With DFT (r2SCAN), we obtain for orthorhombic IrRu$_2$Fe$_6$Ni$_3$ (Cmmm, orthorhombic) (remark: doubtful: it includes the strain energy of another functional's geometry) a mixing enthalpy with respect to P4/mmm RuFe$_2$Ni and P4/mmm IrFe$_2$Ni of 5.949 meV atom⁻¹. With DFT (PBE), we obtain for the (11-20) surface of HgZnSe2 (P3m1) (6.2 Å film) a calculated VBM–CBM gap of 1.83 eV. With PET-OMat-S+D3(BJ) (machine-learned potential), we obtain for Ge incorporated on the N sublattice (next to 2 Sc and 4 Y) in tetragonal YSc$_3$InN$_5$ (I4mm, tetragonal) (1 out of 25) a ΔE$_{sub}$ of 7.25 eV. With DFT (PBE), we obtain for tetragonal Fe$_2$CoNi (100) (I-4m2, tetragonal) (t$_{film}$ = 3.5 Å) an avg. NN distance r$_{NN}$ of 2.362 Å, a separation of the film's two opposite outermost atomic planes of 1.921 Å and a min. internuclear distance of 2.348 Å. Calculations on cubic ordered SrSe$_{0.75}$S$_{0.25}$ (Pm-3m, cubic) with SevenNet-l3i5+D3(BJ) (machine-learned potential) yield a compression modulus of 48 GPa. With DFT (PBE), we obtain for the (110) surface of zinc-blende GaN (F-43m) (4.8 Å film) an electron affinity χ of 4.35 eV. As measured, GaN (wurtzite, P63mc) has an electron affinity of 4.2 eV. Calculations on orthorhombic ordered Mg$_{0.25}$Cd$_{0.25}$Zn$_{0.5}$O (010) (Amm2, orthorhombic) (t$_{film}$ = 8.0 Å) with r2SCAN0+D4 yield a calculated minimum direct energy gap of 1.521 eV. With DFT (PBEsol), we obtain for the (001) surface plane of cubic Co (cobalt) (Fm-3m, cubic) (t$_{film}$ = 8.7 Å) a N(E) within ~0.2 eV of E$_F$ of 1.177 states/eV per atom, a spin polarization ratio near the Fermi energy of -75.46 % and a max. atomic spin moment m$_s$ of 1.823 Bohr magnetons. With DFT (PBE), we obtain for the (110) surface of IrRhZnGe (F-43m) (6.5 Å film) an avg. NN distance r$_{NN}$ of 2.579 Å, a separation of the film's two opposite outermost atomic planes of 4.891 Å and a min. internuclear distance of 2.523 Å. With DFT (PBEsol), we obtain for B2 MgLi (110) (t$_{film}$ = 9.7 Å) an avg. NN distance r$_{NN}$ of 2.953 Å, a separation of the film's two opposite outermost atomic planes of 7.744 Å and a min. internuclear distance of 2.938 Å. Calculations on tetragonal ScTaMnCo (110) (P4mm, tetragonal) (t$_{film}$ = 8.6 Å) with DFT (PBE) (remark: doubtful) yield a N(E) within ~0.2 eV of E$_F$ of 1.150 states/eV per atom. With DFT (PBE), we obtain for a neutral Cd vacancy defect in trigonal MgCdZnTe$_3$ (P3m1, trigonal) (24 atoms/cell) (remark: doubtful: the moment doesn't fit the electron count, so bands are partly filled on this k-mesh) a total spin moment per cell of 0.776 Bohr magnetons and a max. atomic spin moment m$_s$ of 0.090 Bohr magnetons.